Computed values

We ran DFT-r2SCAN on Tl2Cu2MnS4 (C2/m) and found that its computed Eg (with SOC) is 0.00 eV.
We ran DFT-HSE06 on Bi3SiS6 (Cmc2_1) and found that its computed Eg (with SOC) is 0.00 eV.